First-principles data

r²SCAN gives SrNiSn3 (space group Cmmm) a reflectance (450 nm) of 50 %, a reflectance (550 nm) of 51 %, a reflectance (633 nm) of 50 % and a reflectance (650 nm) of 50 %.
r²SCAN predicts that ZrPt2Zn (space group Fm-3m) has a plasma frequency of 6.30 eV, a rms Fermi velocity of 7.31 ×10⁵ m/s and a resistivity times mean free path of 9.37 ×10⁻¹⁶ Ω m².